DFT results

compound, symmetry, case, functional, remark, substitution energy E_sub [eV]
Mo3 Te8 Ti1, "Cm, monoclinic", "point defect I_Te (site 1 of 4), 1/16 substitution", PET-MAD-S 1.6 (machine-learned potential), doubtful: it includes the strain energy of another functional's geometry, -0.26
scandium monotelluride, "P6_3/mmc, hexagonal", "point defect Cl_Te (site 2 of 2), 1/16 substitution", PBEsol+SOC, -, 0.46
CaCo2SiP, I4mm, "Fe substituting for Co, 1 in 10", DFT-LDA, doubtful: it includes the strain energy of another functional's geometry, 0.01
N4 Ti1 V1 Zr2, "R3m, rhombohedral", "point defect Ni_V, 1/4 substitution", HSE06 hybrid DFT, doubtful: the cell isn't fully relaxed, 2.78
Al1 Ru4 Ta1 Ti2, "R3m, rhombohedral", "point defect Sc_Ta, 1/4 substitution", HSE06 hybrid DFT, -, 0.49
CdZn3O4, P21, "As substituting for O (site 1 of 4), 1 in 16", SevenNet-l3i5 (machine-learned potential), -, 4.25
PdAu2Zn5, C2/m, "Ni substituting for Pd, 1 in 4", r2SCAN meta-GGA, -, 0.87
CaLaPd5P2, P4/mmm, "Sr substituting for Ca, 1 in 4", r²SCAN+SOC, doubtful: it includes the strain energy of another functional's geometry, 0.64
Ga3 V1, "I4/mmm, tetragonal", "point defect Sn_Ga (site 2 of 2), 1/27 substitution", HSE06 hybrid DFT, -, 1.31
C1 Nb1 Sn1 Ti1, "P-6m2, hexagonal", "point defect Pb_Sn (next to 6 Nb and 6 Sn), 1/8 substitution", BEEF-vdW, -, 0.83
Ge1 Pd1 S3, "C2/m, monoclinic", "point defect Ga_Ge, 1/6 substitution", r²SCAN+rVV10, -, 0.00
fluorite-type PtIn2, -, "vanadium on the platinum site, 1/8 substitution", DFT-LDA, doubtful: it includes the strain energy of another functional's geometry, 3.36
L12 FePd3, Pm-3m, "Cd substituting for Fe, 1 in 8", HSE06 hybrid DFT, doubtful: it includes the strain energy of another functional's geometry, -0.08
wurtzite boron phosphide, -, "point defect Mn_B, 1/36 substitution", r2SCAN meta-GGA, -, 3.21
Cu2 Sn1 Te3, "Cm, monoclinic", "point defect Zn_Cu, 1/10 substitution", DFT (PBEsol), -, -0.16
molybdenum trioxide-II, -, "point defect Ga_Mo, 1/8 substitution", rVV10, -, 4.92
Bi2 Ir1 Mg6, "P31m, trigonal", "point defect Ag_Ir, 1/6 substitution", r²SCAN+rVV10, doubtful, 0.63
rock-salt ScS, Fm-3m, "Cu substituting for Sc, 1 in 16", DFT-LDA, doubtful: it includes the strain energy of another functional's geometry, 3.16
K1 Na1 O6 Ta2, "Fm-3m, cubic", "point defect Sr_K, 1/4 substitution", SevenNet-l3i5 (machine-learned potential), -, -2.03
Pd4 Sc2 Y1 Zn1, "R-3m, rhombohedral", "point defect Lu_Y, 1/4 substitution", PET-OMAD-S (machine-learned potential), -, -0.15
In1 Mg2 Sn1 Sr1, "I4mm, tetragonal", "point defect La_Sr, 1/9 substitution", MACE-MPA-0 (machine-learned potential), -, -0.20
Ti6PdSn, Pm-3, "W substituting for Ti, 1 in 24", HSE06 hybrid DFT, doubtful: it includes the strain energy of another functional's geometry, 0.60
Cd2Hg3Zn2Te7, Cm, "Bi substituting for Te (site 3 of 7), 1 in 21", AM05, doubtful: it includes the strain energy of another functional's geometry, 1.50
Zn2SnO4, Cmmm, "S substituting for O (3-fold site), 1 in 16", r2SCAN meta-GGA, -, 3.05
Hf5 Pd3, "P4/mmm, tetragonal", "point defect Au_Pd (site 1 of 2), 1/12 substitution", r2SCAN meta-GGA, -, 0.31
Ge2 Ni2 Pd4 Si1, "Amm2, orthorhombic", "point defect Ir_Pd (site 1 of 3), 1/16 substitution", r2SCAN meta-GGA, -, 0.58
Nb5Si3, Fmmm, "Pb substituting for Nb (4-fold site), 1 in 20", MACE-MPA-0 (machine-learned potential), -, 4.29
copper indium telluride, "I-42d, tetragonal", "point defect Tl_In, 1/10 substitution", PET-OMat-S (machine-learned potential), -, 0.59
Se4 Sn1 Zn2, "I-42m, tetragonal", "point defect In_Sn, 1/5 substitution", r2SCAN meta-GGA, -, 0.31
Te3 Tl5, "I4/mcm, tetragonal", "point defect Se_Te (10-fold site), 1/12 substitution", r2SCAN meta-GGA, -, 0.03
Ag2 Au1 Ge1 Se4, "I-4, tetragonal", "point defect Li_Ag (site 2 of 2), 1/8 substitution", HSE06 hybrid DFT, -, -1.74
Mo2 S7 Se1 V2, "P3m1, trigonal", "point defect Sc_Mo (site 1 of 2), 1/6 substitution", HSE06+D3(BJ), -, 0.46